Simulation summary

* rock-salt CdO (0 0 1), t_film = 21.5 Å: DFT-PBE surface formation energy 0.55 J/m^2; vs experiment: CdO (Fm-3m): mean surface energy = 0.5 J/m² (rough surface enthalpy from heat of dissolution of powder, heat of solution calorimetry)
* Sr2InPO6 (1 1 0) (Fm-3m), t_film = 8.2 Å: PET-OMat-S (machine-learned potential) surface formation energy 1.42 J/m^2
* Nb3N5 (0 0 1) (Cmcm), t_film = 15.5 Å: DFT-PBE surface formation energy 1.37 J/m^2
* WMoGeSi3 (1 1 0) (P4mm), t_film = 9.2 Å: MACE-MPA-0 (machine-learned potential) surface formation energy 1.79 J/m^2
* trigonal Te (0001), t_film = 9.9 Å: PET-MAD-S 1.6 (machine-learned potential) surface formation energy 0.42 J/m^2
* MoP (11-20) (P63/mmc), t_film = 8.0 Å: DFT-PBEsol surface formation energy 2.49 J/m^2
* Ga2AlSb3 (Imm2), (100) surface, 4.3 Å film: rVV10 (remark: doubtful: it includes the strain energy of another functional's geometry) surface formation energy 0.53 J/m^2
* Cs2SnI6 double perovskite (1 1 1), t_film = 20.0 Å: PET-OMAD-S (machine-learned potential) surface formation energy 0.04 J/m^2
* SiO2 (1 1 0) (I-4), t_film = 18.8 Å: rigid-ion Morse (force field) (remark: doubtful) surface formation energy 1.78 J/m^2; vs experiment: SiO2 (phase not stated): mean surface energy = 0.307 J/m² (silica)
* MoSi2-type FeAl2 (1 1 0) (I4/mmm), t_film = 4.2 Å: PET-OMat-S (machine-learned potential) surface formation energy 1.61 J/m^2
* Ga3PAs2 (1 0 0) (Imm2), t_film = 8.0 Å: r2SCAN+D3(BJ)-ATM (remark: doubtful: it includes the strain energy of another functional's geometry) surface formation energy 0.87 J/m^2
* Sb2STe2 (0 1 0) (C2/m), t_film = 6.2 Å: revPBE+D3(BJ) (remark: doubtful: it includes the strain energy of another functional's geometry) surface formation energy 0.62 J/m^2